First-principles data

| compound | space group | system | functional | remark | result |
|---|---|---|---|---|---|
| substrate-free Hf0.5Zr0.5O2 film 12 cation layers thick, cut parallel to the (110) plane of the monoclinic P21/c crystal | - | alternately stacked hafnium and zirconium planes, uncoated | r2SCAN+rVV10 | not checked against measurements | interplanar spacing of cation planes 1 and 2, indexed from the surface with the higher vacuum energy level 1.263 angstrom; interplanar spacing of cation planes 2 and 3, indexed from the surface with the higher vacuum energy level 2.261 angstrom; interplanar spacing of cation planes 3 and 4, indexed from the surface with the higher vacuum energy level 1.446 angstrom; interplanar spacing of cation planes 4 and 5, indexed from the surface with the higher vacuum energy level 2.145 angstrom; interplanar spacing of cation planes 5 and 6, indexed from the surface with the higher vacuum energy level 1.495 angstrom; interplanar spacing of cation planes 6 and 7, indexed from the surface with the higher vacuum energy level 2.124 angstrom |
| amorphous InGaZnO4 | - | In atom (with a share of the trapped electrons; neighbours O at 2.12, 2.18, 2.26 and 2.31 Å; nearest metal In at 2.84 Å; 2.08 Å from the defect) at an O vacancy (charge 0; the missing O was bonded to 2 In, 1 Ga and 1 Zn; nearest metals In at 2.0 Å, In at 2.1 Å, Ga at 2.4 Å, Zn at 2.4 Å and In at 3.2 Å) | HSE06 ΔSCF on r2SCAN geometries | not checked against measurements; a learned potential made the glass | In 3d core-level binding energy shift relative to the In average in the defect-free film -0.49 eV |
| pristine Mo(110) | - | MoO2Cl2 adsorbed on a full inhibitor layer of butanal (bound by butanal → C4H7O* + ½ H2; 5.9 per nm²), in-plane cell area 1.54 nm² | rev-vdW-DF2//r2SCAN+rVV10 | not checked against measurements; it binds more strongly between the inhibitors; the adsorbed precursor is ionized, so this holds only at about one per cell | molecular adsorption energy (negative if bound) -0.62 eV |
| a-In–Ga–Zn–O with cation ratio In:Ga:Zn = 1:1:2 | - | O atom (bonded to 2 In, 1 Ga and 1 Zn; 3.17 Å from the defect) at an O vacancy holding two H (charge +2; as one H on metal and a hydroxyl; the missing O was bonded to 2 In and 2 Zn; nearest metals In at 2.0 Å, Zn at 2.5 Å, In at 2.8 Å, Zn at 3.1 Å and Zn at 3.5 Å) | r2SCAN | such values missed their lab check; a learned potential made the glass | ¹⁷O C_Q 3.97 MHz; η_Q 0.10 |
| clean Si(100)-p(2×2) surface with asymmetric dimers | - | S atom (bonded to O and 2 Cl) of intact adsorbed SOCl2, θ = 0.85 nm⁻² | HSE06 ΔSCF on r2SCAN+rVV10 geometries | its lab check passed, but had no case like this; at best metastable, as a reacted form is lower; a bond of the surface opens; less sure, as electrons probably drifted into a level that the hole pulls down | S 2p3/2 binding energy (referenced to the vacuum level of the adsorbate-free surface, calibrated to one measured line) 168.54 eV |
| first transition state in the aqueous cleavage of the Ta-N bond of TaO(OH)2-NHTaO(OH)2 (a cluster model of the oxidised surface of a nitride of Ta) by H3PO4 | - | 3 further explicit waters, etchant at 1 mol/L, a path on which the metal first binds the new group; at this point: Ta-O forms | B3LYP-D4/C-PCM | - | Ta–N distance to the leaving group 2.234 angstrom; magnitude of the unstable-mode frequency 85 cm-1; length of the forming Ta–O bond 3.239 angstrom; forming bond–leaving group bond angle 89 deg |
| reaction OH* → H* + O* on ε-TaN(10-11) | - | - | non-spin-polarized r2SCAN+rVV10//rev-vdW-DF2 | the same calculation in rev-vdW-DF2 missed its lab check; these minima needn't be the lowest | activation barrier of the forward step, referenced to the local minimum just before the saddle point 0.747 eV; E_a,rev from the local minimum directly following the TS 0.836 eV |
| substrate-free HfO2 film with a thickness of 8 cation layers, cut parallel to the (011) plane of the polar Pca21 crystal | - | P ∥ c, 1 NH3(ads) per face, 37 Å² cell | r2SCAN+rVV10 | not checked against measurements; it may have no barrier to the lower form; only metastable | mean bond length in cation plane 7 from the P+ surface 2.122 angstrom; mean bond length in cation plane 8 from the P+ surface 2.099 angstrom |
| amorphous In-Ga-O with In:Ga = 3:1 | - | O atom (neighbours In at 2.02 Å (which has 4 O), In at 2.10 Å (6 O), In at 2.12 Å (4 O); 3.11 Å from the defect) at an O vacancy (charge +1; the missing O was bonded to 3 In and 1 Ga; nearest metals In at 2.1 Å, In at 2.1 Å, Ga at 2.4 Å, In at 2.6 Å and In at 3.6 Å) | r2SCAN | a learned potential made the glass; it may ionize in a larger cell; this form is never the stable one in HSE06 | integrated s spin density within the atom's PAW sphere 0.005 electrons; atomic p spin population (PAW sphere) 0.036 electrons |
| α-cristobalite SiO2(101) with 4.9 Q³ silanols/nm² | - | Sn atom (in C6H20HfN3O3Sn; bonded to O and 3 N) of the adsorbed product of the step Hf-O-H* + Sn(NMe2)4 → Hf-O-Sn(NMe2)3* + HNMe2 (earlier: HfCl4 binds at O-H and loses Cl as HCl, then H2O replaces the grafted group's Cl with OH, releasing HCl (three times)), θ = 0.61 nm⁻² | r2SCAN on r2SCAN+rVV10 geometries | the product may have lower forms | Bader charge on Sn in the ground state 2.12 e; Q_Bader of Sn (final state, incl. core-hole charge) 2.33 e; ΔN_Bader of the adsorbate (core-hole state minus ground state, overestimates charge transfer) 0.10 |
| Hf | P63/mmc | interstitial O, most stable site, O next to 6 Hf | r2SCAN | - | Bader charge on O -1.48 e; O Bader volume 9.8 Å^3 |
| Si–O bond cleavage in Si(OSiH3)2(OH)-OSiH3 (a cluster model of SiO2) by aqueous NH2OH attacking through its O atom | - | 3 added explicit waters, c(etchant) = 1 mol/L, along the associative path | LC-ωPBE-D3(BJ)/SMD//B3LYP-D4 | this method missed its lab check | G(reactant complex) − G(separated reactants) at 25 °C 23.1 kJ/mol; first transition-state free energy referenced to the reactants at infinite separation (silicon–oxygen bond formation, 25 °C) 43.7 kJ/mol; ΔG for forming the first intermediate, an adduct, from the separate reactants at 25 °C 31.3 kJ/mol; G_rel of intermediate 2 (adduct, 25 °C, reference: reactants at infinite separation) 90.2 kJ/mol; Gibbs energy ΔG of the post-reactive complex relative to the reactants at infinite separation (25 °C) 48.3 kJ/mol |
| bare Ru(0001) | - | reaction HfCp(OMe)3 → C8H13HfO3* + H* (by C-H scission; HfCp(OMe)3 = (cyclopentadienyl)trimethoxohafnium) at a full inhibitor layer of (dimethylamino)trimethylsilane (bound by SiMe3(NMe2) → SiC5H14N* + ½ H2; 1.9 per nm²), less one molecule per cell,, 1.57 nm² cell, gas at 10 Pa | transition-state theory on optB88-vdW//r2SCAN+rVV10 | not checked against measurements; an unconfirmed saddle; assumes that the H is carried off; with estimated vibrations | log10(net TOF / s⁻¹) at 150 °C, without competing reactions 4.1; log10(net TOF / s⁻¹) at 250 °C, without competing reactions 4.1; log10(net TOF / s⁻¹) at 350 °C, without competing reactions 4.1 |
| reaction Al(CH3CH(CH2)CH3)2(dmap)* → Al(CH3CH(CH2)CH3)(dmap)* + CH3CH(CH2)CH3* on Al/Ni-terminated NiAl(110) | - | dmap: 1-dimethylamino-2-propoxide | harmonic transition-state theory on r2SCAN+rVV10//rev-vdW-DF2 | the same calculation in rev-vdW-DF2 missed its lab check on barriers | log10 of the rate constant of the forward reaction in s⁻¹ at 200 °C 7.5; log10 of the rate constant of the forward reaction in s⁻¹ at 300 °C 8.3; log10 of the rate constant of the forward reaction in s⁻¹ at 400 °C 8.9; log₁₀(k_−1/s⁻¹), reverse step, per site with θ = 1 for each reacting adsorbate, T = 300 °C 5.9; common logarithm of the reaction probability per molecule striking the surface from the gas at 300 °C 0.0 |
| 4H-SiC | - | Si_i defect, 4H polytype, charge +4, atom: Si with 4 C at 1.82 to 1.83 Å and 6 Si at 2.39 to 2.40 Å, part of the defect | r2SCAN ΔSCF | such values missed their lab check; the frozen core may make Si's shifts 10 to 20% too large | Si 2p BE shift referenced to the mean over Si sites in the pristine host 3.58 eV; initial-state term of ΔE_B(Si 2p) (reference: mean over Si sites in the perfect lattice) 3.66 eV; screening contribution to the Si 2p binding-energy shift vs. the silicon site average in the pristine crystal -0.08 eV |
| reaction of adsorbed Mo(OH) with adsorbed H to give adsorbed Mo and adsorbed H2O on the Si-terminated (112) surface of tetragonal MoSi2 | - | - | RPBE//rev-vdW-DF2 | the saddle is only one stage's, and another may be higher; DFT didn't follow the whole path | energy barrier measured from the isolated adsorbed reactants 1.72 eV |
| gaseous SiCl2(AsH3) | - | - | PBE0-D3(BJ) | - | interatomic distance between the central silicon atom and the chlorine atom of the ligand 2.132 angstrom; interatomic distance between the central silicon atom and the arsenic atom of the ligand 2.653 angstrom; central Si atomic charge from intrinsic atomic orbitals 0.42 e; net Bader charge on the Si center 1.39 e |
| gaseous CoCp(C2H4) | - | name: (cyclopentadienyl)(ethylene)cobalt | binary-encounter-Bethe (BEB) theory on Hartree-Fock orbitals with an ωB97M-V threshold | not checked against measurements; Hartree-Fock's electronic state may differ from DFT's | maximum total ionisation cross section by electron impact 18.7 Å²; E(σ_max) for electron-impact ionization 78 eV |
| β-Si3N4 | - | C_Si-O_N complex, charge +1, on the N site with 3 Si at 1.73 Å, atom: O with 2 Si at 1.64 to 1.65 Å, part of the defect | r2SCAN ΔSCF | such values missed their lab check | O 1s BE shift referenced to the oxygen-on-nitrogen defect with charge +1 -2.01 eV; initial-state contribution to the O 1s core-level shift relative to substitutional O on the N site in charge state +1 -2.33 eV; core-hole screening contribution to the O 1s binding-energy shift with respect to substitutional O_N with charge +1 0.32 eV |
| isolated Rh⁰–Bi⁰ atom pair | - | lowest-energy state found, with respect to the isolated atoms | scalar-relativistic ωB97M-V | not checked against measurements; lacks spin-orbit coupling, which matters here | two-body interaction energy at 1.2 Å separation 135.2 eV; two-body interaction energy at 1.3 Å separation 87.76 eV; two-body interaction energy at 1.4 Å separation 56.59 eV; two-body interaction energy at 1.5 Å separation 36.01 eV; two-body interaction energy at 1.6 Å separation 22.22 eV; two-body interaction energy at 1.8 Å separation 7.131 eV |
| an intermediate of the gas-phase ligand exchange NbBr5 + Al(C2H5)3 → Nb(C2H5)Br4 + Al(C2H5)2Br | - | singlet, with both the old and the new bonds | PBE0-D3(BJ)//ωB97X-D3(BJ) | not checked against measurements | enthalpy at 298 K with respect to the infinitely separated reactants -78.3 kJ/mol |
| Al3Ni | Pnma, orthorhombic | chemical (antisite) disorder, degree of long-range order η = 0.00, 1 for perfect order, 0 for a random alloy | PBEsol | the lattice partly rebuilt itself on relaxing; a cell changed shape, which a film might not allow | RMS atomic displacement from lattice sites 1.2 angstrom; largest principal strain against the perfect crystal at equal volume (in any cell, uncertain by up to 2 points) 8.8 % |
| otherwise clean GaN(10-10) surface | - | reaction NH2* → NH* + H* (decomposition of an adsorbed fragment; the group's H moves to a surface N atom that is three or more bonds from its site, and its N atom bonds to a surface Ga atom that is two bonds from its site) at two bonded surface atoms (Ga-NH2 and N-H), in-plane supercell area 1.32 nm² | r2SCAN+rVV10 | - | R(H-N) in the transition-state geometry, new bond 1.32 angstrom; R(N-Ga) in the transition-state geometry, new bond 1.99 angstrom; TS bond length of the N–H bond that is cleaved 1.40 angstrom; lower bound on the imaginary frequency of the transition state 1592 cm-1 |
| aqueous cleavage of the Si-O bond of Si(CH=CH2)(OH)2-OSiH3 (a cluster model of a low-k film or a silane's monolayer) by F⁻ | - | 3 added explicit waters, c(etchant) = 1 mol/L, along the associative path | LC-ωPBE-D3(BJ)/SMD//B3LYP-D4 | this method missed its lab check | maximum Gibbs energy rise from the reactants or any minimum to a later transition state at 25 °C 69.8 kJ/mol; log10 of the reaction rate per bond in 1/s from the Eyring equation at 25 °C with 1 M etchant 0.6 |
| bare (0001) surface of α-Al2O3 | - | surface Al atom (bonded to 3 O, and to Cl of the adsorbate; 0.2 Å above the adsorbate-free surface's top heavy atom) beside intact adsorbed Cl2, θ = 0.73 nm⁻² | HSE06 ΔSCF on r2SCAN+rVV10 geometries | its lab check passed, but had no case like this; its calibration, in a metal, may not carry over; at best metastable, as a reacted form is lower | Al 2p3/2 binding energy (referenced to the vacuum level of the adsorbate-free surface, calibrated to one measured line) 78.88 eV |
| the reaction AlH(EtCp)* → AlH* + (EtCp)* on Al-terminated RuAl(100) | - | - | optB88-vdW//rev-vdW-DF2 | the same calculation in rev-vdW-DF2 missed its lab check; DFT didn't follow the whole path | activation energy from the adsorbed reactant 0.41 eV |
| gas-phase reaction SiCl3(O2CH) → SiHCl3 + CO2 | - | - | ωB97M-V//PBE0-D3(BJ) | not checked against measurements | enthalpy of activation, ΔH‡, at T = 298 K for one step 239.2 kJ/mol; Gibbs free energy of activation at 298 K and 1 bar (one step) 241 kJ/mol; Gibbs free energy of activation at 500 K and 1 bar (one step) 243 kJ/mol; Gibbs free energy of activation at 700 K and 1 bar (one step) 244 kJ/mol |
| TaC | Fm-3m, cubic | Ru in solid solution, rich limits from the elemental reference phases or the onset of spontaneous vacancy formation, neglecting secondary compound phases | RPBE on r2SCAN geometries | the same calculation in r2SCAN missed its lab check | equilibrium E_a for Ta-vacancy-assisted diffusion from the ground-state site, Ta-rich 6.78 eV; activation energy for C-vacancy-mediated diffusion at equilibrium under Ta-rich conditions, referenced to the most stable site 5.15 eV; activation energy for Ta-vacancy-mediated diffusion at equilibrium under C-rich conditions, referenced to the most stable site 6.37 eV; equilibrium E_a for C-vacancy-assisted diffusion from the ground-state site, C-rich 6.40 eV |
| Pt2Al3 | P-3m1, trigonal | V_Al defect, Al 1a site | r2SCAN | - | relaxation volume in a 180-site supercell -5.7 Å^3; shortest vacancy–Pt distance 2.58 angstrom |
| TiN | Fm-3m, cubic | I_i migration, at the energy minimum I displaces one N atom and sits on its lattice site | RPBE + harmonic transition-state theory on rescaled r2SCAN geometries and vibrations | not checked against measurements; the small cell strains the interstitial, raising its energy; the small cell strains the saddle, raising its energy; a lower path may have been missed; most of the impurity would be trapped at vacancies, so a measured diffusivity would be lower | log₁₀[D(100 °C)/(m² s⁻¹)] -55.2; log₁₀[D(400 °C)/(m² s⁻¹)] -33.7; log₁₀[D(800 °C)/(m² s⁻¹)] -23.7; Arrhenius activation energy E_a of diffusion at 400 °C 3.58 eV; log₁₀ of the diffusivity prefactor in m²/s at 400 °C -6.8 |
| the gas-phase dissociation nPrCHO → CH2CHO + C2H5 | - | parent molecule: butanal | CCSD(T)//ωB97X-D3(BJ) | not checked against measurements | ΔE_diss(0 K) 3.49 eV |
| gas-phase dissociation SMe → H2CS + H | - | parent molecule: methanethiyl radical | B2GP-PLYP-D3(BJ)//ωB97X-D3(BJ) | not checked against measurements | ΔE_diss(0 K) 2.20 eV |